Computed values

metallic silver (Fm-3m, No. 225); rVV10; elastic tensor component C44: 40.62 GPa; ν_VRH: 0.370; longitudinal sound velocity vl (polycrystalline): 3.606 km/s; polycrystalline transverse sound velocity: 1.639 km/s; Debye characteristic temperature from elastic data: 209.3 K [observed: C44 = 45.5 GPa (fcc, single crystal), Poisson's ratio = 0.38 (298 K), longitudinal speed of sound = 3.6 km/s (approximate), transverse speed of sound = 1.61 km/s (isotropic), Debye temperature = 215 K (representative value)]
ZnGeN2 (R3m); GGA-PBE; elastic tensor component C44: 67.57 GPa
N5 Nb2 Ti3 (R-3m, No. 166); PET-MAD-S 1.6 (machine-learned potential); elastic tensor component C44: 178.6 GPa
MnHfO3 (R3c); MACE-MPA-0 (machine-learned potential) (remark: not the ground state); elastic tensor component C44: 71.29 GPa; max. Γ phonon freq. (computed cell): 713.2 cm^-1; ν_VRH: 0.321; longitudinal sound velocity vl (polycrystalline): 5.989 km/s; polycrystalline transverse sound velocity: 3.078 km/s; Debye characteristic temperature from elastic data: 439.6 K
Ag1 Co1 Cu6 (P4/mmm, No. 123); SevenNet-0 (machine-learned potential); elastic tensor component C44: 52.13 GPa; ν_VRH: 0.374; longitudinal sound velocity vl (polycrystalline): 4.364 km/s; polycrystalline transverse sound velocity: 1.957 km/s; Debye characteristic temperature from elastic data: 282.8 K
Ir1 Mn1 Ti2 (P4/mmm, No. 123); PET-OMat-S (machine-learned potential); elastic tensor component C44: 80.62 GPa; ν_VRH: 0.293; longitudinal sound velocity vl (polycrystalline): 5.745 km/s; polycrystalline transverse sound velocity: 3.110 km/s; Debye characteristic temperature from elastic data: 428.2 K
Si3GeO8 (R-3); PET-OMAD-S+D3(BJ) (machine-learned potential); elastic tensor component C44: 236.9 GPa; ν_VRH: 0.226; longitudinal sound velocity vl (polycrystalline): 10.64 km/s; polycrystalline transverse sound velocity: 6.333 km/s; Debye characteristic temperature from elastic data: 1062 K
Ga1 N4 Sc2 Y1 (I4/mmm, No. 139); MACE-MPA-0 (machine-learned potential); elastic tensor component C44: 114.2 GPa
S1 Se2 Sn3 (P-3m1, No. 164); MACE-MPA-0 (machine-learned potential); elastic tensor component C44: 33.30 GPa; ν_VRH: 0.326; longitudinal sound velocity vl (polycrystalline): 3.678 km/s; polycrystalline transverse sound velocity: 1.870 km/s; Debye characteristic temperature from elastic data: 208.4 K
Hg1 S1 Te1 Zn1 (P3m1, No. 156); GGA-PBEsol; elastic tensor component C44: 13.47 GPa; ν_VRH: 0.371; longitudinal sound velocity vl (polycrystalline): 3.206 km/s; polycrystalline transverse sound velocity: 1.453 km/s; Debye characteristic temperature from elastic data: 163.6 K
Al4PAs2Sb (R3m); MACE-MPA-0 (machine-learned potential); elastic tensor component C44: 30.12 GPa
C3 Pb1 Si2 (P3m1, No. 156); MACE-MPA-0 (machine-learned potential); elastic tensor component C44: 69.74 GPa
Al1 Ga1 In2 P4 (P3m1, No. 156), constrained to the In2GaAlAs4 lattice; PET-OMat-S (machine-learned potential); elastic tensor component C44: 30.40 GPa
praseodymium oxide chloride (P4/nmm, No. 129); PET-OMat-S (machine-learned potential); elastic tensor component C44: 26.23 GPa; ν_VRH: 0.306; longitudinal sound velocity vl (polycrystalline): 4.605 km/s; polycrystalline transverse sound velocity: 2.433 km/s; Debye characteristic temperature from elastic data: 301.9 K
bcc wolfram; GGA-PBE; elastic tensor component C44: 143.6 GPa; ν_VRH: 0.290; longitudinal sound velocity vl (polycrystalline): 5.153 km/s; polycrystalline transverse sound velocity: 2.801 km/s; Debye characteristic temperature from elastic data: 368.2 K [observed: C44 = 151 GPa (bcc, single crystal, 298 K), Poisson's ratio = 0.28 (wire), longitudinal speed of sound = 5180 m/s (298 K, annealed), transverse speed of sound = 2890 m/s (298 K, annealed), Debye temperature = 315 K (bcc, calorimetric)]
Pd1 Pt1 (P4/mmm, No. 123), constrained to the PtAu lattice; PET-OMAD-S (machine-learned potential); elastic tensor component C44: 39.30 GPa